{"compound": "InGaZnO4", "space_group": "P2/m", "system": "vanadium substitutional on Ga, Ga and Zn ordered in rows, charge +1, spin 1/2, about Cs symmetry, nucleus: V with 5 O at 1.71 to 2.12 Å, part of the defect and with the most spin", "method": "DD-PBE0 on HSE06 geometries", "remark": "not checked against measurements", "eQV_zz/h (⁵¹V) [MHz]": -8.30}
{"compound": "α-quartz SiO2", "system": "vanadium substitutional on Si, charge -1, spin 1, about C2 symmetry, nucleus: V with 4 O at 1.86 Å, part of the defect and with the most spin", "method": "PBEsol on HSE06 geometries", "remark": "not checked against measurements", "eQV_zz/h (⁵¹V) [MHz]": -0.33}